Simulation summary

Calculations on monoclinic MgPb₂I₆ (C2/m) (-1.5% uniaxial strain along [010]) with HSE06+D3(BJ) yield an atomic volume of 38 A^3/atom.
With WC, we obtain for tetragonal Y₂TaVO₈ (I4̄m2) (remark: doubtful: it includes the strain energy of another functional's geometry) an enthalpy of mixing ΔH_mix from the I41/amd end members YVO₄ and YTaO₄ of 2.122 meV/atom.
Calculations on monoclinic ZnHg₂S₃ (Cc) with r2SCAN meta-GGA yield a wavenumber of the lowest-lying optical phonon at the Brillouin zone centre (negative if imaginary) of 23.88 cm⁻¹.
With r2SCAN meta-GGA, we obtain for GaAlB2N4 (R3m) (+2% biaxial strain in the (0001) plane, other dimensions held) an average nearest-neighbor distance of 1.675 Å, a minimum first-shell distance around B of 1.516 Å and a longest B–X distance (X = first-shell neighbor) of 1.523 Å.
With r2SCAN+rVV10, we obtain for trigonal NbWSeTe₃ (P3m1) a D_calc of 8.089 g/cm^3, an average nearest-neighbor distance of 2.695 Å, a length of lattice vector a of 3.557 Å, a lattice parameter c of 13.84 Å and a W-site bond length averaged over the 6 nearest neighbours of 2.727 Å.
With r2SCAN meta-GGA, we obtain for rhombohedral Sr₂AsCl (R3̄m) (+3% biaxial strain in the (0001) plane) an out-of-plane strain ε⊥ for the (0001) orientation of -2.887 %.
With DFT (PBEsol), we obtain for rhombohedral ordered In₀.₅Ga₀.₅P₀.₅As₀.₅ (R3m) (-4.5% biaxial strain in the (0001) plane) an elastic strain energy of 46.53 meV/atom and a ⟨σ∥⟩ (tension positive) of -7.334 GPa.
With r2SCAN+D4, we obtain for wurtzite-kesterite Cu₂ZnSiS₄ (+1.5% biaxial strain in the (001) plane) an elastic strain energy of 4.027 meV/atom and a ⟨σ∥⟩ (tension positive) of 2.411 GPa.